With DFT-r2SCAN, we obtain for monoclinic Mn2RhSe4 (Cm, No. 8) (T/K = 300) a median group speed of heat-carrying modes in the direction of poorest heat conduction of 1.4 km/s and a median lifetime of heat-carrying phonons along the direction of lowest thermal conductivity of 7.8 ps.
Calculations on monoclinic ordered Hf0.5Zr0.5S3 (Pm, No. 6) (T/K = 300) with r²SCAN+rVV10 yield a median group speed of heat-carrying modes in the direction of poorest heat conduction of 1.6 km/s and a median lifetime of heat-carrying phonons along the direction of lowest thermal conductivity of 85 ps.
Calculations on CuScF5 (C2/c) (at 300 K) with DFT-r2SCAN yield a median v_g of heat-carrying phonons along the κ_max direction of 2.8 km/s and a median lifetime of the phonons responsible for heat conduction along the easiest heat-flow direction of 1.7 ps.
With DFT-r2SCAN, we obtain for orthorhombic ordered Mg0.5Hg0.5S (Pmc21, No. 26) (T/K = 300) a median group speed of heat-carrying modes in the direction of poorest heat conduction of 1.1 km/s and a median lifetime of heat-carrying phonons along the direction of lowest thermal conductivity of 14 ps.
With r²SCAN+rVV10, we obtain for leiteite ZnAs2O4 (T/K = 300) a median group speed of heat-carrying modes in the direction of poorest heat conduction of 1.6 km/s and a median lifetime of heat-carrying phonons along the direction of lowest thermal conductivity of 23 ps.
With DFT-r2SCAN, we obtain for orthorhombic BaCuScSe3 (Cmcm, No. 63) (T/K = 300) a median v_g of heat-carrying phonons along the κ_max direction of 1.7 km/s and a median lifetime of the phonons responsible for heat conduction along the easiest heat-flow direction of 7.3 ps.
With r²SCAN+rVV10, we obtain for triclinic YPSe3S (P-1, No. 2) (T/K = 600) a median group speed of heat-carrying modes in the direction of poorest heat conduction of 1.1 km/s and a median lifetime of heat-carrying phonons along the direction of lowest thermal conductivity of 14 ps.
With r²SCAN+rVV10, we obtain for orthorhombic GeAsTe (Pnna, No. 52) (T/K = 300) a median v_g of heat-carrying phonons along the κ_max direction of 1.3 km/s and a median lifetime of the phonons responsible for heat conduction along the easiest heat-flow direction of 22 ps.